Computed values

gaseous Hacac, name: acetylacetone (enol) by ωB97X-D3(BJ) → Hirshfeld charge on each CH3 group 0.08 e, lowest Hirshfeld net atomic charge for carbon with no bonded hydrogen neighbour 0.11 e, highest Hirshfeld charge among C atoms not bonded to H 0.14 e, Hirshfeld charge of the OH group -0.04 e, Hirshfeld charge of the CH group -0.10 e, Hirshfeld partial atomic charge on the oxygen without a bonded hydrogen neighbour -0.26 e
gaseous Et2O, name: diethyl ether by ωB97X-D3(BJ) → Hirshfeld charge on each CH3 group 0.02 e, Hirshfeld charge on each CH2 group 0.07 e, net atomic charge of oxygen in the Hirshfeld scheme -0.18 e
gaseous PhNMe2, name: N,N-dimethylaniline by ωB97X-D3(BJ) → Hirshfeld charge on each CH3 group 0.09 e, net atomic charge of nitrogen in the Hirshfeld scheme -0.11 e, Hirshfeld partial atomic charge on the carbon without a bonded hydrogen neighbour 0.04 e, lowest net Hirshfeld charge on any CH fragment -0.03 e, most positive CH group charge (Hirshfeld) 0.00 e
gaseous CH2(SiMe3)2, name: bis(trimethylsilyl)methane by ωB97X-D3(BJ) → Hirshfeld charge on each CH3 group -0.10 e, Hirshfeld partial charge on each silicon atom 0.39 e, Hirshfeld charge of the CH2 group -0.19 e
gaseous NHSiMe3, name: trimethylsilylaminyl radical by ωB97X-D3(BJ) → Hirshfeld charge on each CH3 group -0.08 e, net atomic charge of silicon in the Hirshfeld scheme 0.41 e, Hirshfeld charge of the NH group -0.17 e, lowest integrated Hirshfeld spin density on a single CH3 group 0.00, Hirshfeld spin pop. per CH3 group (max) 0.03, Hirshfeld atomic spin population of silicon 0.07
gaseous HNMe2⁺, doublet, cation of: dimethylamine by ωB97X-D3(BJ) → Hirshfeld charge on each CH3 group 0.34 e, Hirshfeld charge of the NH group 0.31 e, integrated spin density per CH3 group (Hirshfeld partitioning) 0.15, NH group Hirshfeld spin population 0.70
gaseous n-C6H14⁺, doublet, cation of: hexane by ωB97X-D3(BJ) → Hirshfeld charge on each CH3 group 0.17 e, lowest net Hirshfeld charge on any CH2 fragment 0.15 e, most positive CH2 group charge (Hirshfeld) 0.18 e, integrated spin density per CH3 group (Hirshfeld partitioning) 0.13, lowest integrated Hirshfeld spin density on a single CH2 group 0.17, Hirshfeld spin pop. per CH2 group (max) 0.21
gaseous NiPr, name: isopropylnitrene by ωB97X-D3(BJ) → Hirshfeld charge on each CH3 group 0.04 e, Hirshfeld charge of the CH group 0.02 e, net atomic charge of nitrogen in the Hirshfeld scheme -0.10 e, integrated spin density per CH3 group (Hirshfeld partitioning) 0.08, CH group Hirshfeld spin population 0.17, Hirshfeld atomic spin population of nitrogen 1.67
gaseous Me2NNH2, name: 1,1-dimethylhydrazine by ωB97X-D3(BJ) → Hirshfeld charge on each CH3 group 0.05 e, Hirshfeld partial atomic charge on the nitrogen without a bonded hydrogen neighbour -0.14 e, Hirshfeld charge of the NH2 group 0.03 e